Formula	System	Functional	Remark	Result
amorphous HfO₂ with 6.7 OH/nm²	reaction Hf(NEtMe)4 → HfC12H32N4(H)* (in which the surface's O-H bond parts, with what it took from the surface in brackets; Hf(NEtMe)4 = tetrakis(ethylmethylamido)hafnium), 1.19 nm² surface unit cell, gas-phase pressure of 10 Pa	transition-state theory on optB88-vdW//r2SCAN+rVV10	r2SCAN+rVV10 missed its lab check on sticking probabilities; crowded by its periodic images; includes a rearrangement of the surface; one patch of a glass that a learned potential made; the product can fall back, so it assumes a further step that takes 1 s; with estimated vibrations	common logarithm of the net per-site reaction rate in s⁻¹ at 150 °C, competition from other reactions ignored 4.1; common logarithm of the net per-site reaction rate in s⁻¹ at 250 °C, competition from other reactions ignored 4.1; common logarithm of the net per-site reaction rate in s⁻¹ at 350 °C, competition from other reactions ignored 3.8; common logarithm of the net per-site reaction rate in s⁻¹ at 450 °C, competition from other reactions ignored 1.0
bare tungsten(110)	reaction Hf(NMe2)4 → C8H23HfN4* + H* (by C-H scission; Hf(NMe2)4 = tetrakis(dimethylamido)hafnium) at a full inhibitor layer of pentanenitrile (bound by BuCN → C5H8N* + ½ H2; 2.7 per nm²), 1.48 nm² supercell	r2SCAN+rVV10	-	q_Bader of the reacting W atom at the transition state 0.47 e; q_Bader of the reacting C atom at the transition state 0.49 e; q_Bader of the reacting H atom at the transition state -0.31 e
amorphous Ta₂O₅ with 4.7 OH per square nanometre, following O-H* + MoOCl₄ → O-MoOCl₃* + HCl	reaction MoOCl3* + H2 → MoHOCl2* + HCl, 1.27 nm² surface unit cell, gas-phase pressure of 10 Pa	transition-state theory on rev-vdW-DF2//r2SCAN+rVV10	not checked against measurements; one patch of a glass that a learned potential made; the precursor's own reaction is doubtful; the slab has a lower form	Arrhenius activation energy for product desorption into the gas phase at 250 °C 0.34 eV; log10[k_des(product) (s⁻¹)] at 250 °C 11.5
bare Cu(111)	reaction Hf(MeCp)2Me2 → C14H19Hf* + H* (by C-H scission; Hf(MeCp)2Me2 = dimethylbis(methylcyclopentadienyl)hafnium), 1.48 nm² cell	RPBE//r2SCAN+rVV10	not checked against measurements	reaction energy from the separated reactants to the adsorbed products 1.71 eV